Computed values

crystal	system	method	remark	result
SiO2(101) (α-cristobalite, single SiOH: 4.9 nm⁻²)	O atom (in C8H19N2OW; bonded to H and W; accepting an H bond from O, donating an H bond to O) of the adsorbed product of the step O-W(NtBu)2(NMe2)* + H2O → O-W(NtBu)2(OH)* + HNMe2 (earlier: W(NtBu)2(NMe2)2 binds at O-H and loses NMe2 as HNMe2), θ = 0.61 nm⁻²	HSE06 ΔSCF on r2SCAN+rVV10 geometries	not checked against measurements; the product may have lower forms	core-level O 1s binding-energy shift (relative to O bonded to 2 H in gaseous H2O) -2.31 eV
SiHF⁺ → SiH⁺ + F (gas phase)	-	ωB97M-V//ωB97X-D3(BJ)	not checked against measurements	dissociation energy at 0 K 4.50 eV
dissociation of aqueous [WO2(C2H4O2)(OH)2(H2O)] into H⁺ and [WO2(C2H3O2)(OH)2(H2O)]⁻	ligand, in any protonation state: acetate	ωB97M-V/SMD//B3LYP-D4 with no outer waters and a literature proton hydration energy	this method missed its lab check; the method's mean absolute error on like measurements is 4.1 log units	pKa at 25 °C 0.1; standard Gibbs energy of reaction at 25 °C 0.5 kJ/mol
InMe3 adsorbed on chlorinated rutile TiO2(110), with 2.6 terminal Cl and 2.6 bridging Cl per nm²	coverage 0.87 per nm², intact	rev-vdW-DF2//r2SCAN+rVV10	not checked against measurements; partly dissociated, with a bond stretched by over 18%; depends on the slab's thickness; at best metastable, as a reacted form is lower in r2SCAN+rVV10	adsorption energy (negative if bound) -1.08 eV